Calculations on the cubic CeO₂(110)/tetragonal CuInS₂(110) interface with r²SCAN+rVV10 with HSE06 band edges yield a valence offset (film less substrate) of -2.05 eV and a conduction offset (film less substrate) of 0.241 eV. With r²SCAN+rVV10, we obtain for Fm-3m Al(111) on Fddd TiSi2(001), fit 2 a work of separation of 2.79 J/m², a shortest distance across of 2.68 Å and a contact potential of 0.417 eV.